DFT results

When AlSiS (space group R-3m) is calculated with DFT (r2SCAN), the electron-phonon coupling strength calculated with r2SCAN at a hole concentration of 0.1 per atom is 2.14, the Allen–Dynes log-average phonon frequency (0.1 holes/atom, r2SCAN) is 6.7 meV, the r2SCAN-based critical temperature for superconductivity in anisotropic theory under p-type doping of 0.1 holes per atom is 15.3 K and the superconducting critical temperature Tc at a hole concentration of 0.1 per atom in r2SCAN is 15.4 K.
We ran DFT (r2SCAN) on CuBe2GaTe4 (space group I-42m) and found that its electron-phonon coupling strength calculated with r2SCAN at a hole concentration of 0.1 per atom is 0.31, its Allen–Dynes log-average phonon frequency (0.1 holes/atom, r2SCAN) is 12.8 meV, its r2SCAN-based critical temperature for superconductivity in anisotropic theory under p-type doping of 0.1 holes per atom is 0.0 K and its superconducting critical temperature Tc at a hole concentration of 0.1 per atom in r2SCAN is 0.0 K.
We ran DFT (r2SCAN) on CdAs2 (space group I4_122) and found that its electron-phonon coupling strength calculated with r2SCAN at a hole concentration of 0.1 per atom is 1.21, its Allen–Dynes log-average phonon frequency (0.1 holes/atom, r2SCAN) is 7.8 meV, its r2SCAN-based critical temperature for superconductivity in anisotropic theory under p-type doping of 0.1 holes per atom is 8.7 K and its superconducting critical temperature Tc at a hole concentration of 0.1 per atom in r2SCAN is 8.4 K.
We ran DFT (r2SCAN) on rock-salt YN (space group Fm-3m) and found that its electron-phonon coupling strength calculated with r2SCAN at a hole concentration of 0.1 per atom is 0.25, its Allen–Dynes log-average phonon frequency (0.1 holes/atom, r2SCAN) is 35.0 meV, its r2SCAN-based critical temperature for superconductivity in anisotropic theory under p-type doping of 0.1 holes per atom is 0.0 K and its superconducting critical temperature Tc at a hole concentration of 0.1 per atom in r2SCAN is 0.0 K.
When GaAl3N4 (space group Cm) is calculated with DFT (r2SCAN), the electron-phonon coupling strength calculated with r2SCAN at a hole concentration of 0.1 per atom is 0.33, the Allen–Dynes log-average phonon frequency (0.1 holes/atom, r2SCAN) is 35.8 meV, the r2SCAN-based critical temperature for superconductivity in anisotropic theory under p-type doping of 0.1 holes per atom is 0.3 K and the superconducting critical temperature Tc at a hole concentration of 0.1 per atom in r2SCAN is 0.3 K.
When MgZn3Te4 (space group I-42m) is calculated with DFT (r2SCAN), the electron-phonon coupling strength calculated with r2SCAN at a hole concentration of 0.1 per atom is 0.32, the Allen–Dynes log-average phonon frequency (0.1 holes/atom, r2SCAN) is 8.9 meV, the r2SCAN-based critical temperature for superconductivity in anisotropic theory under p-type doping of 0.1 holes per atom is 0.0 K and the superconducting critical temperature Tc at a hole concentration of 0.1 per atom in r2SCAN is 0.0 K.
When MgZn3Se4 (space group I-42m) is calculated with DFT (r2SCAN), the electron-phonon coupling strength calculated with r2SCAN at a hole concentration of 0.1 per atom is 0.29, the Allen–Dynes log-average phonon frequency (0.1 holes/atom, r2SCAN) is 10.8 meV, the r2SCAN-based critical temperature for superconductivity in anisotropic theory under p-type doping of 0.1 holes per atom is 0.0 K and the superconducting critical temperature Tc at a hole concentration of 0.1 per atom in r2SCAN is 0.0 K.
We ran DFT (r2SCAN) on Ba2ZnSb2 (space group Ibam) and found that its electron-phonon coupling strength calculated with r2SCAN at a hole concentration of 0.1 per atom is 0.16, its Allen–Dynes log-average phonon frequency (0.1 holes/atom, r2SCAN) is 9.3 meV, its r2SCAN-based critical temperature for superconductivity in anisotropic theory under p-type doping of 0.1 holes per atom is 0.0 K and its superconducting critical temperature Tc at a hole concentration of 0.1 per atom in r2SCAN is 0.0 K.
When BiSe2 (space group C2/m) is calculated with DFT (r2SCAN), the electron-phonon coupling strength calculated with r2SCAN at a hole concentration of 0.1 per atom is 0.75, the Allen–Dynes log-average phonon frequency (0.1 holes/atom, r2SCAN) is 6.4 meV, the r2SCAN-based critical temperature for superconductivity in anisotropic theory under p-type doping of 0.1 holes per atom is 3.1 K and the superconducting critical temperature Tc at a hole concentration of 0.1 per atom in r2SCAN is 2.8 K.
We ran DFT (r2SCAN) on Ga2SiSe (space group I-42d) and found that its electron-phonon coupling strength calculated with r2SCAN at a hole concentration of 0.1 per atom is 0.66, its Allen–Dynes log-average phonon frequency (0.1 holes/atom, r2SCAN) is 14.9 meV, its r2SCAN-based critical temperature for superconductivity in anisotropic theory under p-type doping of 0.1 holes per atom is 4.4 K and its superconducting critical temperature Tc at a hole concentration of 0.1 per atom in r2SCAN is 4.5 K.
When AgMgGaTe3 (space group Cm) is calculated with DFT (r2SCAN), the electron-phonon coupling strength calculated with r2SCAN at a hole concentration of 0.1 per atom is 0.22, the Allen–Dynes log-average phonon frequency (0.1 holes/atom, r2SCAN) is 6.4 meV, the r2SCAN-based critical temperature for superconductivity in anisotropic theory under p-type doping of 0.1 holes per atom is 0.0 K and the superconducting critical temperature Tc at a hole concentration of 0.1 per atom in r2SCAN is 0.0 K.
We ran DFT (r2SCAN) on CuPtSbS3 (space group P2_12_12_1) and found that its electron-phonon coupling strength calculated with r2SCAN at a hole concentration of 0.1 per atom is 0.49, its Allen–Dynes log-average phonon frequency (0.1 holes/atom, r2SCAN) is 12.0 meV, its r2SCAN-based critical temperature for superconductivity in anisotropic theory under p-type doping of 0.1 holes per atom is 1.4 K and its superconducting critical temperature Tc at a hole concentration of 0.1 per atom in r2SCAN is 1.2 K.
When CuGePS (space group R3m) is calculated with DFT (r2SCAN), the electron-phonon coupling strength calculated with r2SCAN at a hole concentration of 0.1 per atom is 0.15, the Allen–Dynes log-average phonon frequency (0.1 holes/atom, r2SCAN) is 16.2 meV, the r2SCAN-based critical temperature for superconductivity in anisotropic theory under p-type doping of 0.1 holes per atom is 0.0 K and the superconducting critical temperature Tc at a hole concentration of 0.1 per atom in r2SCAN is 0.0 K.
When Ag2AlBSe4 (space group I-4) is calculated with DFT (r2SCAN), the electron-phonon coupling strength calculated with r2SCAN at a hole concentration of 0.1 per atom is 0.38, the Allen–Dynes log-average phonon frequency (0.1 holes/atom, r2SCAN) is 11.4 meV, the r2SCAN-based critical temperature for superconductivity in anisotropic theory under p-type doping of 0.1 holes per atom is 0.4 K and the superconducting critical temperature Tc at a hole concentration of 0.1 per atom in r2SCAN is 0.3 K.
When AgCuZnSiTe4 (space group I-4) is calculated with DFT (r2SCAN), the electron-phonon coupling strength calculated with r2SCAN at a hole concentration of 0.1 per atom is 0.27, the Allen–Dynes log-average phonon frequency (0.1 holes/atom, r2SCAN) is 8.3 meV, the r2SCAN-based critical temperature for superconductivity in anisotropic theory under p-type doping of 0.1 holes per atom is 0.0 K and the superconducting critical temperature Tc at a hole concentration of 0.1 per atom in r2SCAN is 0.0 K.
We ran DFT (r2SCAN) on Ag2CdSnTe3S (space group Cm) and found that its electron-phonon coupling strength calculated with r2SCAN at a hole concentration of 0.1 per atom is 0.30, its Allen–Dynes log-average phonon frequency (0.1 holes/atom, r2SCAN) is 5.8 meV, its r2SCAN-based critical temperature for superconductivity in anisotropic theory under p-type doping of 0.1 holes per atom is 0.0 K and its superconducting critical temperature Tc at a hole concentration of 0.1 per atom in r2SCAN is 0.0 K.
We ran DFT (r2SCAN) on BeGeP2 (space group I-42d) and found that its electron-phonon coupling strength calculated with r2SCAN at a hole concentration of 0.1 per atom is 0.40, its Allen–Dynes log-average phonon frequency (0.1 holes/atom, r2SCAN) is 32.5 meV, its r2SCAN-based critical temperature for superconductivity in anisotropic theory under p-type doping of 0.1 holes per atom is 1.2 K and its superconducting critical temperature Tc at a hole concentration of 0.1 per atom in r2SCAN is 1.2 K.
When CuGeAsS (space group R3m) is calculated with DFT (r2SCAN), the electron-phonon coupling strength calculated with r2SCAN at a hole concentration of 0.1 per atom is 0.16, the Allen–Dynes log-average phonon frequency (0.1 holes/atom, r2SCAN) is 14.9 meV, the r2SCAN-based critical temperature for superconductivity in anisotropic theory under p-type doping of 0.1 holes per atom is 0.0 K and the superconducting critical temperature Tc at a hole concentration of 0.1 per atom in r2SCAN is 0.0 K.
When chalcopyrite AgGaSe2 is calculated with DFT (r2SCAN), the electron-phonon coupling strength calculated with r2SCAN at a hole concentration of 0.1 per atom is 0.37, the Allen–Dynes log-average phonon frequency (0.1 holes/atom, r2SCAN) is 8.9 meV, the r2SCAN-based critical temperature for superconductivity in anisotropic theory under p-type doping of 0.1 holes per atom is 0.2 K and the superconducting critical temperature Tc at a hole concentration of 0.1 per atom in r2SCAN is 0.2 K.
We ran DFT (r2SCAN) on AgCuZrTe3 (space group C2/m) and found that its electron-phonon coupling strength calculated with r2SCAN at a hole concentration of 0.1 per atom is 0.30, its Allen–Dynes log-average phonon frequency (0.1 holes/atom, r2SCAN) is 8.7 meV, its r2SCAN-based critical temperature for superconductivity in anisotropic theory under p-type doping of 0.1 holes per atom is 0.0 K and its superconducting critical temperature Tc at a hole concentration of 0.1 per atom in r2SCAN is 0.0 K.
When CdAlSbTe (space group R3m) is calculated with DFT (r2SCAN), the electron-phonon coupling strength calculated with r2SCAN at a hole concentration of 0.1 per atom is 0.34, the Allen–Dynes log-average phonon frequency (0.1 holes/atom, r2SCAN) is 9.6 meV, the r2SCAN-based critical temperature for superconductivity in anisotropic theory under p-type doping of 0.1 holes per atom is 0.1 K and the superconducting critical temperature Tc at a hole concentration of 0.1 per atom in r2SCAN is 0.1 K.
When defect chalcopyrite CdGa2Te4 (space group I-4) is calculated with DFT (r2SCAN), the electron-phonon coupling strength calculated with r2SCAN at a hole concentration of 0.1 per atom is 0.45, the Allen–Dynes log-average phonon frequency (0.1 holes/atom, r2SCAN) is 7.3 meV, the r2SCAN-based critical temperature for superconductivity in anisotropic theory under p-type doping of 0.1 holes per atom is 0.6 K and the superconducting critical temperature Tc at a hole concentration of 0.1 per atom in r2SCAN is 0.6 K.
We ran DFT (r2SCAN) on B20 RuSi and found that its electron-phonon coupling strength calculated with r2SCAN at a hole concentration of 0.1 per atom is 0.18, its Allen–Dynes log-average phonon frequency (0.1 holes/atom, r2SCAN) is 26.2 meV, its r2SCAN-based critical temperature for superconductivity in anisotropic theory under p-type doping of 0.1 holes per atom is 0.0 K and its superconducting critical temperature Tc at a hole concentration of 0.1 per atom in r2SCAN is 0.0 K.
When chalcopyrite BeSnAs2 is calculated with DFT (r2SCAN), the electron-phonon coupling strength calculated with r2SCAN at a hole concentration of 0.1 per atom is 0.40, the Allen–Dynes log-average phonon frequency (0.1 holes/atom, r2SCAN) is 22.4 meV, the r2SCAN-based critical temperature for superconductivity in anisotropic theory under p-type doping of 0.1 holes per atom is 0.7 K and the superconducting critical temperature Tc at a hole concentration of 0.1 per atom in r2SCAN is 0.8 K.